Computed values

According to optB88-vdW, a neutral Pd vacancy (site 4 of 5) in ordered Zr0.5Ti0.5Pd7 (space group P4/mmm) (pure-element reservoirs, 32-atom supercell) (remark: doubtful: it includes the strain energy of another functional's geometry) has a formation energy E_f of 1.31 eV.
According to r2SCAN, a RuRh8(100) slab (space group I4/mmm) (4.0 Å thick) has a mean NN distance of 2.513 angstrom, a film thickness measured between the outermost atomic centers of 2.459 angstrom and a shortest nearest-neighbor distance of 2.450 angstrom.
According to PBEsol, Mn2FePtNi4Pd4 (space group P1) has a volume of 12.8 A^3/atom.
At the LDA level, a Zn3Al(110) slab (space group P4/mmm) (5.9 Å thick) shows a work function φ of 4.64 eV.